Calculated properties

[G0W0@r²SCAN (with r²SCAN's spin-orbit coupling added)] Mg(IO3)2 (magnesium iodate) in P21: calculated minimum direct band gap (G0W0+SOC) = 6.04 eV, calculated direct QP gap minus fundamental QP gap (G_0W_0, SOC included) = 0.08 eV
[G0W0@r²SCAN (with r²SCAN's spin-orbit coupling added)] BiAgLi2Se3 in R3m: calculated minimum direct band gap (G0W0+SOC) = 0.78 eV, calculated direct QP gap minus fundamental QP gap (G_0W_0, SOC included) = 0.10 eV
[G0W0@r²SCAN (with r²SCAN's spin-orbit coupling added)] KTe2O6 in C2/m: calculated minimum direct band gap (G0W0+SOC) = 3.29 eV, calculated direct QP gap minus fundamental QP gap (G_0W_0, SOC included) = 0.23 eV
[G0W0@r²SCAN (with r²SCAN's spin-orbit coupling added)] SrCaTi2O6 in Pmc21: calculated minimum direct band gap (G0W0+SOC) = 4.21 eV, calculated direct QP gap minus fundamental QP gap (G_0W_0, SOC included) = 0.04 eV